First-principles data

At the B3LYP-D4/C-PCM with 12 explicit outer waters level, [Sn(C10H12N2O8)]²⁻(aq) (roughly trigonal prismatic, singlet, ligand bound by 2 amine N and 4 carboxyl O; ligand, in any protonation state: ethylenediaminetetraacetate) shows an average bond distance between Sn and the carboxyl O of the ligand of 2.536 Å, an average Sn–N(amine) bond length of 2.498 Å, a nHB donated to outer-shell waters of 0.00 and a number of hydrogen bonds donated to the solute by outer-shell water molecules of 10.